According to rVV10, V3C2N (Immm) (+1.5% biaxial strain in the (001) plane, other dimensions held) has a DOS within ~0.2 eV of E$_{F}$ of 0.671 states/eV per atom.

At the HSE06 level, tetragonal ZnCu$_{6}$Ni (#123) shows a DOS within ~0.2 eV of E$_{F}$ of 0.259 states/eV per atom.

According to TM, WPtAg (P4/nmm) (+1.2% biaxial strain in the (001) plane) has a DOS within ~0.2 eV of E$_{F}$ of 0.394 states/eV per atom, an E(ε) − E(0) of 5.260 meV per atom and an average in-plane normal stress (+ tensile, − compressive) of 4.393 GPa.

According to MS-PBEl, tetragonal AlZnRh$_{2}$ (#123) has a DOS within ~0.2 eV of E$_{F}$ of 0.254 states/eV per atom and a Fermi velocity averaged over the Fermi surface of 7.977 10⁵ m/s.

At the r²SCAN level, monoclinic AgPdNi$_{3}$ (#15) shows a DOS within ~0.2 eV of E$_{F}$ of 0.795 states/eV per atom, a spin polarization around the Fermi energy of -63.91 % and a highest spin magnetic moment among all atomic sites of 0.840 μB.

At the PBEsol level, orthorhombic Nb$_{2}$WTaC$_{4}$ (#25) (on the lattice of TaWMo2C4) shows a DOS within ~0.2 eV of E$_{F}$ of 0.587 states/eV per atom.

According to r2SCAN+rVV10, VCrB2 (Amm2) (at 5 GPa) has a DOS within ~0.2 eV of E$_{F}$ of 0.507 states/eV per atom and a Fermi velocity averaged over the Fermi surface of 3.751 10⁵ m/s.

According to MS-PBEl, orthorhombic IrCrTe (#63) has a DOS within ~0.2 eV of E$_{F}$ of 0.353 states/eV per atom.

At the LDA (VWN) level, rhombohedral ytterbium oxychloride (#166) shows a DOS within ~0.2 eV of E$_{F}$ of 3.801 states/eV per atom.

At the r²SCAN level, VCuAu2 (I-4m2) (remark: not the ground state) shows a DOS within ~0.2 eV of E$_{F}$ of 0.816 states/eV per atom, a Fermi velocity averaged over the Fermi surface of 2.527 10⁵ m/s, a spin polarization around the Fermi energy of 52.86 % and a highest spin magnetic moment among all atomic sites of 2.317 μB.

At the mBEEF level, hexagonal InCuTi (#186) (on the lattice of HfCuIn) shows a DOS within ~0.2 eV of E$_{F}$ of 0.419 states/eV per atom.

At the TASK level, antiperovskite ZnCo$_{3}$C shows a DOS within ~0.2 eV of E$_{F}$ of 1.057 states/eV per atom, a spin polarization around the Fermi energy of -72.37 % and a highest spin magnetic moment among all atomic sites of 1.269 μB.